Computed values

Rh$_{5}$Pt$_{3}$ [No. 123] by PET-OMAD-S (machine-learned potential) → C$_{44}$ 159.4 GPa, ν$_{VRH}$ 0.292, isotropic aggregate V$_{P}$ 5.412 km/s, v$_{t}$ (polycrystal) 2.933 km/s, θ$_{D}$ from elastic constants 404.0 K
Ti4ZnN2 [Cmcm], neutral C interstitial, 42-atom cell by r²SCAN → maximum host-atom displacement 0.386 Å
L12 VIr$_{3}$ by MACE-MPA-0 (machine-learned potential) → formation enthalpy -0.5 eV/atom
Al$_{4}$BN$_{4}$P [No. 8] by TM → density of states N(E) averaged over approximately E$_{F}$ ± 0.4 eV 0.089 states/eV per atom
ordered Hf$_{0.8}$Zr$_{0.2}$C [No. 87], (110) slab, 5.2 Å thin film by HSEsol → calculated band-gap energy 0.0 eV
Zr$_{3}$Ni$_{4}$Ge$_{4}$ [No. 71] by PBEsol → mean atomic volume 15 Å3/atom
YAuCuSi$_{2}$ [No. 119], (100) slab, 12.1 Å thin film by r²SCAN → surface energy per unit area 1.5 J m-2
Cd3O2S [Cc], Au substituting for Cd (next to 3 O), 1 in 18 by DD-r2SCANH → calculated largest energy gap near the Fermi level 1.378 eV, calculated electronic gap between occupied and empty levels 1.378 eV, total spin moment per cell 1 μ_B, maximum local spin moment 0.324 μ_B
SrCuSb [No. 194], Lu at the Sr position, 12.5% Lu doping by PBEsol → density of states N(E) averaged over approximately E$_{F}$ ± 0.4 eV 0.359 states/eV per atom
K$_{2}$AuAgO$_{4}$ [No. 38] by PBEsol → frequency of the lowest Γ-point optical mode (negative values denote imaginary frequencies) 85.46 cm-1
ZrTi$_{3}$NbN$_{5}$ [No. 160], neutral Zr-on-Ti antisite defect (site 1 of 3), 40-atom simulation cell by r²SCAN → average outward displacement of the defect's nearest neighbors 0.065 Å, maximum host-atom displacement 0.141 Å
Pt2CuAl [Pmmm] by LDA → mean atomic volume 13 Å3/atom
Co$_{2}$NiAg [No. 99], (110) slab, 5.5 Å thin film by GAM → density of states N(E) averaged over approximately E$_{F}$ ± 0.2 eV 1.129 states/eV per atom, spin polarization near the Fermi level -72.37 %, maximum local spin moment 1.929 μ_B
W$_{2}$Ir$_{3}$Co$_{3}$ [No. 187], neutral W vacancy (site 1 of 2), 24-atom simulation cell by PBEsol → density of states N(E) averaged over approximately E$_{F}$ ± 0.4 eV 0.986 states/eV per atom, spin polarization near the Fermi level -1.77 %, total spin moment per cell 1.69 μ_B, maximum local spin moment 0.221 μ_B
NbWS$_{3}$Se [No. 11], two-dimensional (2D) nanosheet, layer number N = 1 by rVV10 (remark: doubtful) → work function 6.0 eV
Cu$_{2}$MnSiS$_{4}$ [No. 121] by SevenNet-0 (machine-learned potential) → compression modulus 76 GPa
Nb$_{12}$MoAl$_{3}$ [No. 47], neutral Nb vacancy (site 1 of 5), 32-atom simulation cell by r2SCAN+D3(BJ)-ATM → density of states N(E) averaged over approximately E$_{F}$ ± 0.4 eV 0.979 states/eV per atom
Co$_{5}$Ag$_{3}$ [No. 1], Au at the Ag position (next to 6 Ag and 6 Co), 1 out of 12 by HSE06 (remark: doubtful: the cells may be in different spin or electronic states, so their differences needn't come from the stated change) → density of states N(E) averaged over approximately E$_{F}$ ± 0.4 eV 0.265 states/eV per atom, spin polarization near the Fermi level -17.54 %, total spin moment per cell 40.39 μ_B, maximum local spin moment 2.224 μ_B
Sr2Cr3As2O2 [C2], Te substituting for As, 1 in 8 by HSE12 → total spin moment per cell 12.51 μ_B, maximum local spin moment 3.643 μ_B
Ca2GeS4 [Fddd], (001) surface, 7.5 Å film by PBEsol → surface energy per unit area 0.4 J m-2
ordered YGa$_{1.5}$Al$_{1.5}$ [No. 166] by r²SCAN → formation enthalpy -0.5 eV/atom
TaVGe [Pnma], (010) surface, 6.8 Å film by HISS (remark: doubtful: it includes the strain energy of another functional's geometry) → surface energy per unit area 2.9 J m-2
Ti2Ni2AlBi [I-42d], (110)-oriented surface, 10.3 Å thick layer by LDA → work function 4.3 eV
SrCo$_{2}$N$_{2}$ [No. 140], neutral interstitial B, 30-atom simulation cell by r²SCAN → calculated electronic gap between occupied and empty levels 0.000 eV